Crystal & Symmetry & Case & Functional & Remark & Result \\
\hline
diamond-cubic germanium & Fd$\bar{3}$m, no. 227 & C–Si complex ($\mathrm{C_{Ge}}$–$\mathrm{Si_{Ge}}$), at the measured lattice, charge 0, C3v symmetry & RPBE & - & Si–C bond length at the defect (64-site supercell, single k-point) 1.979 Å \\
bare Si0.5Ge0.5(100), with buckled dimers (p(2×2)) & - & Si atom (bonded to 3 C and Cl) of intact adsorbed SiMe3Cl, coverage 0.82 per nm² & r2SCAN+rVV10 & one random arrangement of the alloy; at best metastable, as a reacted form is lower & bond length d(Si-C) 1.85 Å; bond length d(Si-Cl) 2.16 Å; vertical position with respect to the top non-H surface atom prior to adsorption 2.8 Å \\